TiIrCoAl in F4̄3m
functional: optPBE-vdW
min. optical phonon freq. at Γ (imag. as negative): 179.8 cm^-1

Ta₂Al₃ in Cmcm, under 15 GPa
functional: PBEsol
density of states within about 0.2 eV of the Fermi energy: 0.547 states/eV per atom